According to r2SCAN, LaAgSi (lanthanum silver silicide) (P6̄m2) has a volume of 23.8 Å³/atom.